{"formula": "near-interface V_O, amorphous HfO2 on 1L MoS2", "case": "5.0 Å into the amorphous HfO2 from interface 2, at a site bonded to 3 Hf", "xc": "TASK", "remark": "one site in one model; one charge is only metastable; the same calculation in HSE06 missed its lab check", "ε(+1/0) − E_VBM (monolayer MoS2) [eV]": 2.73}
{"formula": "an S vacancy with added Cl near the interface of amorphous Al2O3 on monolayer MoS2", "case": "1.5 Å into the monolayer MoS2 from interface 1", "xc": "TASK", "remark": "one site in one model; one charge is only metastable; the same calculation in HSE06 missed its lab check", "ε(0/-1) − E_VBM (monolayer MoS2) [eV]": 1.83}